DFT results

* Al6P5N in #157, +2.4% biaxial strain in the (0001) plane, other dimensions held: PET-OMAD-S (machine-learned potential) strain energy per atom 14.47 meV atom⁻¹, mean in-plane normal stress in the tension-positive convention 5.038 GPa
* MnCoFe2 in #12, +1.12% shear strain between [100] and [010]: PET-OMat-S (machine-learned potential) strain energy per atom 0.240 meV atom⁻¹, shear stress 0.609 GPa
* NiGaZn2 in #123, +1.5% biaxial strain in the (001) plane: PET-OMAD-S (machine-learned potential) strain energy per atom 2.209 meV atom⁻¹, mean in-plane normal stress in the tension-positive convention 1.649 GPa
* Cd2Hg2SeTe3 in R3m, +0.75% biaxial strain in the (0001) plane: GGA-PBE strain energy per atom 0.810 meV atom⁻¹, mean in-plane normal stress in the tension-positive convention 0.492 GPa
* CoNiSi2 in #31, -1% biaxial strain in the (001) plane: PET-MAD-S 1.6 (machine-learned potential) strain energy per atom 2.321 meV atom⁻¹, mean in-plane normal stress in the tension-positive convention -3.223 GPa
* ordered Si0.5Ge0.5 in #62, +2% uniaxial strain along [010]: MACE-MPA-0 (machine-learned potential) strain energy per atom 3.306 meV atom⁻¹, uniaxial stress (tension positive) 2.405 GPa
* Mg2CdZn3O6 in #8, +1% biaxial strain in the (001) plane, other dimensions held: GGA-PBEsol strain energy per atom 1.474 meV atom⁻¹, mean in-plane normal stress in the tension-positive convention 2.639 GPa
* LiInO2 in #141, +3.6% biaxial strain in the (001) plane: GGA-PBEsol strain energy per atom 17.04 meV atom⁻¹, mean in-plane normal stress in the tension-positive convention 6.762 GPa
* Sc4In2AlN7 in #160, +0.75% uniaxial strain along [0001]: PET-OMat-S (machine-learned potential) strain energy per atom 0.687 meV atom⁻¹, uniaxial stress (tension positive) 2.573 GPa
* TiWCo6 in #123, +0.75% biaxial strain in the (001) plane: EAM (force field) strain energy per atom 0.119 meV atom⁻¹, mean in-plane normal stress in the tension-positive convention 0.168 GPa
* MoN in #194, +1.6% biaxial strain in the (0001) plane, other dimensions held: PET-OMAD-S (machine-learned potential) strain energy per atom 11.23 meV atom⁻¹, mean in-plane normal stress in the tension-positive convention 11.07 GPa
* L12 TiPt3, +2.4% biaxial strain in the (001) plane, other dimensions held: MACE-MPA-0 (machine-learned potential) strain energy per atom 28.00 meV atom⁻¹, mean in-plane normal stress in the tension-positive convention 11.35 GPa